Computed values

At the PBE+D3 level, a sheet of Ga2SeS (Cm) (1 layer) shows a theoretical min. direct gap of 2.302 eV.

At the HSE03 level, the (010) surface of SnO2 (Pbca) (14.5 Å film) shows a theoretical min. direct gap of 2.877 eV. When bulk SnO2 (tetragonal, P42/mnm) is measured, the band gap is 3.6 eV.